{"formula": "Gd2Sc2BI5", "sg": "C2/m", "xc": "r²SCAN+rVV10", "magnitude of the Gd spin magnetic moment with spin-orbit coupling [Bohr magnetons]": 7.05}